DFT results

With MACE-MPA-0 (machine-learned potential), we obtain for InScGe2O7 in C2 (C2 order with 33% unlike pairs) a relative energy taking the C2 atomic ordering with 100% unlike-species pairs as zero of -1.413 meV per atom.